Computed values

According to diffusion Monte Carlo on cohesion (with LDA's fixed nodes), fluorite-type SrCl2 has a cohesive energy E_coh from diffusion quantum Monte Carlo of 4.33 eV per atom. Measurements on it find a cohesive energy of 4.23 eV per atom (heats of formation). At the HSE level, rock-salt LiBr shows a computed minimum direct band gap of 6.21 eV. As measured, it has a band gap of 7.95 eV (NaCl structure). At the r²SCAN level, YCa4Se5 (I4/mmm, tetragonal) shows a density of 4.20 g/cm³, an energy above the convex hull of competing phases of 10 meV/atom, a crystal binding energy relative to isolated atoms of 4.77 eV per atom and a N(EF) of 0.16 per eV per atom. At the HSE level, CrY2SbO7 (Imma, orthorhombic) shows a Young's modulus calculated with HSE06 of 286 GPa, a rigidity modulus of 113.7 GPa and a bulk modulus K at the HSE06 level of 195 GPa. At the r²SCAN level, CdSr2TeO6 (C2/m, monoclinic) shows a magnetic moment per atom of 0.00 μB/atom. According to r²SCAN, V12FeGa3 (Pmmm) has a largest local moment of 1.71 Bohr magnetons, a spontaneous magnetization of 0.12 T, an abs(P(EF)) of 12 % and a FM stabilisation energy against the most favourable competing order of 7 meV per magnetic atom. According to r²SCAN, PbMgGa2N4 (I-42m) has a computed energy gap of 0.88 eV. According to r2SCAN+rVV10, a (100)-oriented skutterudite CoAs3 surface (without spin polarization) has a work function φ of 5.03 eV. At the r²SCAN level, a (12-32)-oriented Fe4MnTi surface (P-3m1, trigonal) shows a work function φ of 3.90 eV. At the r²SCAN level, GaCu8 (I4/mmm, tetragonal) shows an exothermicity of reaction with solid S of 1.22 eV per S atom and a mass of S taken up in step 1 relative to initial sample mass of 11.1 %. According to r²SCAN, Ir2ScO6 (P42/mnm, tetragonal) (remark: the magnetic order is undecided) has a largest local moment of 0.20 Bohr magnetons, a spontaneous magnetization of 0.00 T, an abs(P(EF)) of 0.00 % and a FM stabilisation energy against the most favourable competing order of -2 meV per magnetic atom. At the r2SCAN+rVV10 level, the (21-2) surface of AsS2 (P21) shows a surface energy of 0.22 J m-2. At the r2SCAN linear response level, TaTi2O6 (C2/m, monoclinic) (remark: above the gap, and may be far too high) shows a spin-wave bandwidth (linear response) of 807 meV. According to r²SCAN, BaBe2P2 (I4/mmm) has an incompressibility of 71 GPa. At the r2SCAN+U+rVV10 level, V4Si4O13 (P-1) shows a formation enthalpy of -2.72 eV per atom. At the HSE level, Fe2Sr3O5 (Immm, orthorhombic) shows a computed minimum direct band gap of 2.34 eV, a density of 5.21 g/cm³ and an energy above the convex hull of competing phases of 0 meV/atom. At the r²SCAN level, the (0001) surface of Al2CS (P-3m1) shows a surface energy of 0.03 J m-2. At the diffusion Monte Carlo on cohesion (with LDA's fixed nodes) level, ZrRb2Te3 (P21/c, monoclinic) shows a cohesive energy E_coh from diffusion quantum Monte Carlo of 3.71 eV per atom. At the r²SCAN level, Zr4BN3 (Pm-3m, cubic) shows a magnetic moment per atom of 0.00 μB/atom. According to RPBE, Heusler AlVFe2 (compare: elements) has a RPBE equilibrium volume of 11.84 Å³/atom and an energy of formation E_f at the RPBE level of -0.390 eV per atom. At the r²SCAN level, Al6MoNb (P4/mmm, tetragonal) shows a density of 4.74 g/cm³, an energy above the convex hull of competing phases of 21 meV/atom, a crystal binding energy relative to isolated atoms of 4.60 eV per atom and a N(EF) of 0.14 per eV per atom. At the r²SCAN level, LaO4N (Pmmn, orthorhombic) shows a cell volume per atom of 12.9 Å³/atom. At the HSE06 fit to orders, Monte Carlo level, FeBa3SbO7 (I4mm, tetragonal) (transition: Néel) shows a Néel temperature from HSE06 energy mapping of 227 K. According to r²SCAN, BaAl2O7B2 (R32, rhombohedral) has a density of 3.02 g/cm³, an energy above the convex hull of competing phases of 18 meV/atom and a crystal binding energy relative to isolated atoms of 6.52 eV per atom. According to HSE06+D3, As16S17 (P1, triclinic) has a cell volume per atom of 24.1 Å³/atom. At the r²SCAN level, Sc3PtAl3Si2 (P-62m) shows an incompressibility of 119 GPa. At the r²SCAN level, Nb4GaC2 (Cmcm) shows an incompressibility of 224 GPa. At the r2SCAN+rVV10 level, the (310) surface of P (C2/m) shows a surface energy of 0.14 J m-2. At the r2SCAN+U level, LuMnO3 (Pnma) shows a magnetic moment per atom of 0.80 μB/atom. At the r²SCAN level, Ta2MgSr3O9 (P-3m1, trigonal) shows an incompressibility of 155 GPa. At the AFQMC on cohesion (with the RPA's size correction) level, Al2CaAs2O7 (R32, rhombohedral) shows an E_coh (AFQMC) of 5.392 eV per atom and a ratio of the correlation contribution to the total cohesive energy of 37 %. According to spin-polarised G0W0 from HSE06, VSi2O6 (C2/c, monoclinic) has a HSE06+G0W0 offset of the lowest empty d level above the conduction band minimum of 0.00 eV.